Simulation summary

| formula | space group | theory | remark | K0 [GPa] |
|---|---|---|---|---|
| MoNbTiZn | P4mm, tetragonal | PBEsol | - | 166 |
| BrCsI₃OTa | P1, triclinic | r2SCAN+D3(BJ) | - | 16 |
| GaInN₆Sc₄ | P3m1, trigonal | PET-OMAD-S (machine-learned potential) | - | 192 |
| NiRhTi₂ | P4/mmm, tetragonal | PBEsol | - | 193 |
| CdPb₂S₄Sn | R-3m, rhombohedral | PET-OMat-S (machine-learned potential) | - | 56 |
| B₂Ga₃P₅ | Imm2, orthorhombic | PET-MAD-S 1.6+D3(BJ) (machine-learned potential) | - | 110 |
| AgAsCuO₄ | I-4, tetragonal | SevenNet-0 (machine-learned potential) | - | 44 |
| ordered Ga₀.₂₅In₀.₇₅Sb₀.₇₅As₀.₂₅ | Pmm2, orthorhombic | PET-MAD-S 1.6 (machine-learned potential) | - | 46 |
| Al₂CaLa | Fm-3m, cubic | LDA | - | 51 |
| O₄ScTa | P2₁/c, monoclinic | r2SCAN | - | 213 |
| Ca₄O₁₂PbZr₃ | Im-3m, cubic | PBEsol | - | 158 |
| GaIn₂P₂Sb | P3m1, trigonal | PET-OMat-S (machine-learned potential) | - | 49 |
| BaCdCu | P-6m2, hexagonal | HSE06 | - | 28 |
| Al₈CoCr₂Fe | I4/mmm, tetragonal | PBEsol | not the ground state | 138 |
| CoRu₇ | Fm-3m, cubic | HSE06 | - | 346 |
| N₂OZr₂ | I4/mmm, tetragonal | SevenNet-0+D3(BJ) (machine-learned potential) | - | 132 |